DFT results

crystal	symmetry	method	remark	ΔHf [eV per atom]	experiment
orthorhombic FeReZr	Amm2	DFT-PBE	-	-0.3	-
trigonal Au2Cl3Cu	P-3m1	PET-OMat-S (machine-learned potential)	-	-0.1	-
monoclinic Ag2Cu3InSn2	Pm	DFT-PBE	-	0.1	-
trigonal Al3As2P	P3m1	AM05	doubtful: it includes the strain energy of another functional's geometry	-0.4	-
orthorhombic Fe10LuMo2	Immm	DFT-PBE	-	0.0	-
monoclinic CdMg2O6Zn3	Cm	DFT (LDA)	doubtful: it includes the strain energy of another functional's geometry	-2.0	-
tetragonal Al2O6ScY	I-42m	DFT (r2SCAN)	-	-3.5	-
trigonal CoNiPt2	P3m1	PET-OMat-S (machine-learned potential)	-	0.0	-
CuSe	P42/mmc	DFT (r2SCAN)	doubtful: it includes the strain energy of another functional's geometry	-0.1	CuSe (P63/mmc): formation enthalpy = -39.5 kJ/mol (298 K)
hexagonal Be2Ru	P63/mmc	PW91	doubtful: it includes the strain energy of another functional's geometry	-0.3	-
hexagonal SeTeW	P-6m2	DFT (r2SCAN)	doubtful: it includes the strain energy of another functional's geometry	-0.3	-
CuZr	Cmcm	PET-OMat-S (machine-learned potential)	-	-0.1	-
Si3CO8	C2	DFT (LDA)	doubtful: it includes the strain energy of another functional's geometry	-2.6	-
W3NbSe2Te6	Pm	r²SCAN+D3(BJ)	-	-0.3	-
cubic Mo3Ta	Pm-3n	DFT-PBEsol	-	0.1	-
AlBN2	Cm	PET-OMAD-S (machine-learned potential)	doubtful: it includes the strain energy of another functional's geometry	-1.0	-
CoPb2TeO6	Fm-3m	revTPSS	not the ground state; doubtful: it includes the strain energy of another functional's geometry	-1.0	-
YInN2	Cm	PET-OMat-S (machine-learned potential)	-	-0.8	-
trigonal Be2BiI	P3m1	DFT (LDA)	-	0.3	-
tetragonal Ca3CoFO4	I4/mcm	PBE+U	-	-2.9	-
cubic NTi3Tl	Pm-3m	DFT-PBE	doubtful: it includes the strain energy of another functional's geometry	-0.8	-
tetragonal AsKMg	P4/nmm	PW91	-	-0.8	-
orthorhombic CoFe	Cmmm	DFT-PBE	-	0.0	-
trigonal Al2C4Ti3W3	P3m1	MACE-MPA-0 (machine-learned potential)	-	-0.5	-